Computed values

| compound | space group | system | theory | defect formation energy with EF halfway between the VBM and CBM [eV] |
|---|---|---|---|---|
| MgGa4O7 | C2/c | gallium-on-magnesium antisite, under the most favorable growth conditions for the defect | r²SCAN with HSE06 band edges | -1.18 |